{"compound": "quartz-type GeO₂", "system": "yttrium replacing germanium, charge +1, spin 1, about C1 symmetry, nucleus: Ge with 4 O at 1.73 to 1.78 Å, 1.78 Å from the atom with the most spin", "method": "HSE06", "remark": "a lower, rearranged state exists; the ground state is unsure; the isotropic part lacks core polarization", "⁷³Ge A-tensor principal component with the smallest absolute value [MHz]": 11.9, "principal HFCC A(⁷³Ge), intermediate in magnitude [MHz]": 12.4, "germanium-73 hyperfine interaction along the principal axis of strongest coupling [MHz]": 12.9}